Simulation summary

At the DFT (PBEsol) level, Hf3AuZn2 [P-3m1] (+3% uniaxial strain along [0001]) shows a mean transverse strain of -1.028 %.
At the DFT (PBEsol) level, Rh<sub>5</sub>B<sub>4</sub> [P6<sub>3</sub>/mmc, No. 194] (+2% uniaxial strain along [11-20]) shows a mean transverse strain of -0.801 %.
At the DFT (PBE) level, Al<sub>2</sub>CS [R-3m, No. 166] (-0.5% uniaxial strain along [1-100]) shows a mean transverse strain of 0.071 %.
According to DFT (PBE), SnSiGe<sub>2</sub> [I-42d, No. 122] (+2% uniaxial strain along [001]) has a mean transverse strain of -0.509 %.
At the rVV10 level, NbMoTe4 [P-6m2] (-4.5% uniaxial strain along [11-20]) shows a mean transverse strain of 1.927 %.
At the rev-vdW-DF2 level, MoWSeSTe<sub>2</sub> [P3m1, No. 156] (+0.8% uniaxial strain along [11-20]) shows a mean transverse strain of -0.169 %.
According to rev-vdW-DF2, Mo<sub>3</sub>WO<sub>8</sub> [P-6m2, No. 187] (+2% uniaxial strain along [1-100]) has a mean transverse strain of -0.537 %.
At the DFT (PBE) level, IrCo2 [P3m1] (+0.5% uniaxial strain along [1-100]) shows a mean transverse strain of -0.132 %.
At the DFT (PBEsol) level, AlVO<sub>3</sub> [R32, No. 155] (+3% uniaxial strain along [11-20]) shows a mean transverse strain of -0.929 %.
At the DFT (PBEsol) level, Ga5AlN6 [P3m1] (-1% uniaxial strain along [11-20]) shows a mean transverse strain of 0.241 %.
At the DFT (PBE) level, GeSi<sub>2</sub>N<sub>4</sub> [R3m, No. 160] (-1.2% uniaxial strain along [1-100]) shows a mean transverse strain of 0.216 %.
According to DFT (PBEsol), wurtzite MgTe (+1% uniaxial strain along [1-100]) has a mean transverse strain of -0.357 %.
At the DFT (PBEsol) level, Sc<sub>2</sub>O<sub>2</sub>S [P6<sub>3</sub>/mmc, No. 194] (+1.5% uniaxial strain along [1-100]) shows a mean transverse strain of -0.459 %.
According to DFT (PBEsol), NbZrHfN<sub>3</sub> [P3m1, No. 156] (+3% uniaxial strain along [0001]) has a mean transverse strain of -0.901 %.
At the DFT (PBEsol) level, FeSrCO<sub>2</sub> [P4/mmm, No. 123] (-1.5% uniaxial strain along [001]) shows a mean transverse strain of 0.284 %.
According to DFT (PBE), InSc<sub>3</sub>Y<sub>3</sub>N<sub>7</sub> [R3m, No. 160] (+1.5% uniaxial strain along [0001]) has a mean transverse strain of -0.273 %.
At the DFT (PBEsol) level, HfZrTiGeO8 [I-4] (+1.5% uniaxial strain along [001]) shows a mean transverse strain of -0.321 %.
At the DFT (PBEsol) level, ZnHgTe<sub>2</sub> [P-4m2, No. 115] (-0.75% uniaxial strain along [110]) shows a mean transverse strain of 0.296 %.
According to PBE+D3(BJ), Mo<sub>2</sub>WNbS<sub>8</sub> [P3m1, No. 156] (+1.5% uniaxial strain along [1-100]) has a mean transverse strain of -0.270 %.
According to DFT (PBE), In<sub>2</sub>SrSbP [P6<sub>3</sub>mc, No. 186] (+1% uniaxial strain along [0001]) has a mean transverse strain of -0.241 %.
At the DFT (PBE) level, NbTa<sub>2</sub>N<sub>3</sub> [P-6m2, No. 187] (-0.8% uniaxial strain along [1-100]) shows a mean transverse strain of 0.175 %.
At the DFT (PBEsol) level, PdCo [R-3m, No. 166] (+1% uniaxial strain along [0001]) shows a mean transverse strain of -0.229 %.
According to DFT (PBEsol), In3GaAl2N6 [P3m1] (+0.75% uniaxial strain along [1-100]) has a mean transverse strain of -0.203 %.
According to DFT (PBE), LiFe6Ge3Si [R3m] (-2.4% uniaxial strain along [0001]) has a mean transverse strain of 0.471 %.
According to DFT (LDA), ScInAlN3 [P3m1] (-4.5% uniaxial strain along [1-100]) has a mean transverse strain of 1.175 %.
At the DFT (PBE) level, SrPtAs [P63/mmc] (-2.4% uniaxial strain along [1-100]) shows a mean transverse strain of 0.894 %.
At the DFT (r2SCAN) level, Pb<sub>3</sub>S<sub>2</sub>Se [I4/mmm, No. 139] (+1.5% uniaxial strain along [001]) shows a mean transverse strain of -0.159 %.
At the DFT (PBE) level, Pd<sub>3</sub>Pt<sub>3</sub>CoMn [P-4m2, No. 115] (-1.2% uniaxial strain along [001]) shows a mean transverse strain of 0.474 %.
According to DFT (PBEsol), Cr<sub>6</sub>YGe<sub>6</sub> [P6/mmm, No. 191] (+0.5% uniaxial strain along [0001]) has a mean transverse strain of -0.105 %.
According to DFT (LDA), Ga4N3As [P3m1] (+3% uniaxial strain along [1-100]) has a mean transverse strain of -0.785 %.
At the DFT (r2SCAN) level, Sn<sub>2</sub>In<sub>4</sub>Au<sub>3</sub> [P-3m1, No. 164] (+1.5% uniaxial strain along [0001]) shows a mean transverse strain of -0.532 %.
According to DFT (PBE), Sc2InGaO6 [R3] (-1.5% uniaxial strain along [11-20]) has a mean transverse strain of 0.521 %.